First-principles data

compound  system  functional  remark  segregation energy from an interstitial site in bulk WSi2 (negative if bound) [eV]
interstitial C at the (114)[1-10] symmetric tilt grain boundary in C11b WSi2  most stable interstitial site, one solute atom per 0.82 nm²  DFT (r2SCAN)  not checked against measurements  -3.03